formula  case  theory  remark  minimum E_seg with respect to an equivalent bulk RuAl site (negative if bound) [eV]
chlorine on the Al sublattice at the Σ3 (111)[1-10] symmetric tilt grain boundary in RuAl with the CsCl structure  1.62 solute atoms/nm²  RPBE  not checked against measurements  -1.00